Calculated properties

Q: What does r2SCAN with HSE06 band edges give for zinc at an interstitial site (Zn_i) in beta-silicon nitride (in the growth that favours it most, with chemical potentials relative to the elements of 0 eV for Zn) (remark: a lower state may be missing; not checked against measurements)?
A: The formation energy at the VBM for charge state +2 is -1.30 eV, the formation energy at the VBM for charge state +1 is 1.16 eV, the formation energy at the VBM for charge state 0 is 4.20 eV, the formation energy at the VBM for charge state -1 is 9.77 eV, the formation energy at the VBM for charge state -2 is 14.68 eV and the formation energy at the VBM for charge state -3 is 20.58 eV.

Q: What does r2SCAN with HSE06 band edges give for substitutional aluminum on the germanium site (Al_Ge) in alpha-quartz germanium oxide (in the growth that favours it most, with chemical potentials relative to the elements of -6.76 eV for Al and -3.08 eV for Ge) (remark: not checked against measurements)?
A: The formation energy at the VBM for charge state +2 is 0.96 eV, the formation energy at the VBM for charge state -1 is 4.43 eV and the defect formation energy with EF halfway between the VBM and CBM is 1.69 eV.

Task: estimate the r2SCAN+rVV10 with HSE06 band edges + a hydrogenic model with r2SCAN's band mass result for substitutional gallium on the cadmium site (Ga_Cd) in hexagonal cadmium selenide (in the growth that favours it most, with chemical potentials relative to the elements of 0 eV for Ga and -0.1 eV for Cd) (remark: not checked against measurements).
Answer: formation energy at the VBM for charge state 0 0.48 eV

Task: estimate the r2SCAN with HSE06 band edges result for substitutional zirconium on the aluminum site (Zr_Al) in monoclinic gallium aluminum nitride GaAl7N8 (Cm) (an ordered alloy, on the 4b site with 4 N neighbours at a mean 1.89 Å, in the growth that favours it most, with chemical potentials relative to the elements of -2.88 eV for Zr and -2.23 eV for Al) (remark: not checked against measurements).
Answer: formation energy at the VBM for charge state +1 -1.17 eV, formation energy at the VBM for charge state -1 8.69 eV, formation energy at the VBM for charge state -2 13.88 eV and defect formation energy with EF halfway between the VBM and CBM 1.44 eV

Q: What does r2SCAN with HSE06 band edges give for substitutional phosphorus on the oxygen site (P_O) in tetragonal lead titanium oxide (on the 1b site with 1 Ti neighbours at a mean 1.76 Å, in the growth that favours it most, with chemical potentials relative to the elements of -2.64 eV for P and -2.69 eV for O) (remark: an unsure finite-size correction; a lower state may be missing; not checked against measurements)?
A: The formation energy at the VBM for charge state +7 is -5.55 eV and the defect formation energy with EF halfway between the VBM and CBM is 5.15 eV.

Task: estimate the r2SCAN with HSE06 band edges result for substitutional boron on the arsenic site (B_As) in B3 aluminum arsenide (in the growth that favours it most, with chemical potentials relative to the elements of -0.09 eV for B and -1.25 eV for As) (remark: not checked against measurements).
Answer: formation energy at the VBM for charge state 0 3.19 eV, formation energy at the VBM for charge state -2 4.33 eV and defect formation energy with EF halfway between the VBM and CBM 2.24 eV

Task: estimate the r2SCAN+rVV10 with HSE06 band edges result for substitutional vanadium on the indium site in zinc-blende indium(III) phosphide (in the growth that favours it most, with chemical potentials relative to the elements of -1.57 eV for V and -0.46 eV for In) (remark: the defect may not keep this charge in a larger cell; not checked against measurements).
Answer: formation energy at the VBM for charge state +2 1.52 eV

Task: estimate the r2SCAN with HSE06 band edges result for substitutional arsenic on the zinc site (As_Zn) in wurtzite zinc(II) oxide (P63mc) (in the growth that favours it most, with chemical potentials relative to the elements of 0 eV for As and -1 eV for Zn) (remark: not checked against measurements).
Answer: formation energy at the VBM for charge state +2 -1.79 eV and formation energy at the VBM for charge state +1 -0.49 eV